{"compound": "CoSi2", "space_group": "Fm-3m", "system": "La on Co's site", "method": "RPBE on r²SCAN geometries", "remark": "not checked against measurements", "dissolution energy of La with elemental bulk La and Co as reference states [eV]": 4.65}